Simulation summary

DFT (r2SCAN) predicts that SnWO5 (space group Pm) has an average nearest-neighbor distance around Sn (CN = 6) of 2.066 Å.
DFT (PBEsol) gives monoclinic HfSn<sub>3</sub>O<sub>8</sub> (space group P2/m) an average nearest-neighbor distance around Sn (CN = 6) of 2.073 Å.
DFT (PBE) gives orthorhombic VSn<sub>3</sub>O<sub>8</sub> (space group Immm) an average nearest-neighbor distance around Sn (CN = 6) of 2.088 Å.
DFT (PBE) gives monoclinic Sn<sub>3</sub>SiO<sub>8</sub> (space group P2/m) an average nearest-neighbor distance around Sn (CN = 6) of 2.074 Å.
PBE+D3(BJ) gives HfSn3Se3S5 (space group Cm) an average nearest-neighbor distance around Sn (CN = 6) of 2.644 Å and an average nearest-neighbor distance around Hf (CN = 6) of 2.592 Å.
DFT (PBEsol) gives monoclinic Sn<sub>3</sub>GeO<sub>8</sub> (space group C2/m) an average nearest-neighbor distance around Sn (CN = 6) of 2.064 Å.
DFT (PBEsol) predicts that SnPb5Cd2Se2Te6 (space group Fmmm) has an average nearest-neighbor distance around Sn (CN = 6) of 3.142 Å.
rev-vdW-DF2 predicts that monoclinic SnPtSSe<sub>3</sub> (space group C2/m) has an average nearest-neighbor distance around Sn (CN = 6) of 2.699 Å.
DFT (LDA) gives Cs4Pb2SnGeI12 (space group Pm) an average nearest-neighbor distance around Sn (CN = 6) of 3.147 Å and an average nearest-neighbor distance around Ge (CN = 6) of 3.014 Å.
DFT (PBE) gives orthorhombic GeSn<sub>2</sub>SiO<sub>8</sub> (space group Imm2) an average nearest-neighbor distance around Sn (CN = 6) of 2.062 Å.
DFT (PBEsol) predicts that orthorhombic Sn<sub>2</sub>PbCdSeTe<sub>3</sub> (space group Pmmm) has an average nearest-neighbor distance around Sn (CN = 6) of 3.082 Å.
DFT (PBEsol) predicts that SnGeO4 (space group P21/c) has an average nearest-neighbor distance around Sn (CN = 6) of 2.094 Å.